Y2Fe3Ir2B4 (Fmmm) by r2SCAN+SOC -> Y orbital moment for magnetization along the c axis -0.002 μB, Ir orbital moment for magnetization along the c axis 0.014 μB, m_L(Y) with spins along the a direction -0.003 μB